DFT results

hexagonal FSbSn (No. 187), P = 8 GPa by PBE+D3(BJ) => change in volume -8.975 %
cubic GaMo$_4$Se$_8$ (No. 216) by DFT-PBE => largest spin moment on one atom 0.247 μB
hexagonal RhRu$_5$ (No. 187) by DFT-PBEsol => density of states within about 0.2 eV of the Fermi level 0.878 states/eV per atom
rhombohedral BiLiO$_6$Ti$_2$ (No. 146), ε$_{biax}$ = +2% in the (0001) plane, all other strains zero by r²SCAN+SOC (remark: doubtful) => mean electron effective mass 1.40 m_e
trigonal AlCu$_2$InO$_4$ (No. 164) by DFT-PBEsol => mean electron effective mass 0.53 m_e
SrPb3 (Pm-3m), +2% biaxial strain in the (111) plane by DFT-PBEsol (remark: doubtful) => mean Fermi velocity 5.263 10⁵ m/s
orthorhombic In$_2$O$_3$ (No. 61) by DFT (r2SCAN) => calculated smallest direct gap 1.703 eV; vs measured: In2O3 (bixbyite, Ia-3): optical gap 3.71 eV
trigonal Cu$_2$InO$_4$Sc (No. 164) by DFT-PBEsol => volume 13 Å³/atom
monoclinic Al$_5$As$_3$GaP$_3$ (No. 8) by DFT-PBE => formation energy -0.5 eV/atom
orthorhombic Ag$_5$CuSn$_2$ (No. 25) by DFT-PBE => volume 19 Å³/atom
BiGeSbSe$_4$, nanosheet by DFT-PBEsol => formation energy -0.2 eV/atom
Hf3ZrO8 (P-42m), -1% uniaxial strain along [001] by DFT (r2SCAN) (remark: doubtful: two programs disagree under PBEsol) => hole mass (harmonic mean over directions) 1.697 m_e
orthorhombic AuBiCl$_4$ (No. 65), P = 6 GPa by HSE06@PBE => calculated smallest direct gap 2.109 eV
MoSnSe4 (P-6m2), on the lattice of MoReSe4 by DFT (LDA) => calculated band gap 0.0 eV
tetragonal InLa$_4$Si$_4$Sn (No. 83), P = 6 GPa by DFT-PBE => volume 23 Å³/atom
Hf2P (P-62m), -3% biaxial strain in the (0001) plane by DFT (LDA) => calculated band gap 0.0 eV
trigonal C$_8$GeSi$_7$ (No. 156), under uniaxial strain of -1% in the [0001] direction by rVV10 => volume 11 Å³/atom
trigonal Cd$_2$HgS$_2$Se (No. 156), (0001) in-plane biaxial strain of +0.8% by DFT-PBE => calculated band gap 0.2 eV
Si3GeP4SeO (P1) by DFT (LDA) (remark: doubtful) => hole mass (harmonic mean over directions) 0.264 m_e
W4SeS7 (Cm), -1.2% biaxial strain in the (100) plane by PBE+D3(BJ) => volume 17 Å³/atom
tetragonal InMg$_2$O$_2$P (No. 139) by DFT-PBEsol => density 4.350 g/cm³, mean distance to the nearest neighbour 2.185 Å, lattice constant a 3.864 Å, lattice constant c 11.57 Å, mean distance from the In site to its 2 nearest neighbours 2.351 Å
rhombohedral Bi$_2$SeTe$_2$ (No. 160) by MACE-MPA-0+D3(BJ) (machine-learned potential) => elastic constant C44 20.86 GPa, Poisson's ratio (Hill average) 0.292
SbBN2 (R3) by DFT-PBE => calculated smallest direct gap 2.479 eV
tetragonal Al$_6$TaW (No. 123) by DFT-PBE => density of states within about 0.2 eV of the Fermi level 0.610 states/eV per atom, shear modulus (Hill average) 41.26 GPa, Young's modulus (Hill average) 112.1 GPa, elastic constant C11 145.3 GPa, elastic constant C12 133.1 GPa, elastic constant C13 114.9 GPa